Calculations on a Si vacancy near the interface of pseudomorphic Si on Si0.75Ge0.25(001) (2.0 Å into the Si from interface 1, at a site bonded to 4 Si) with HISS (remark: one site in one model; a nearby site is lower; a lower state of another sort isn't counted; the same calculation in HSE06 missed its lab check) yield an effective U for charge state +1 of 0.34 eV, an effective U for charge state 0 of 0.42 eV and an effective U for charge state -1 of 0.45 eV.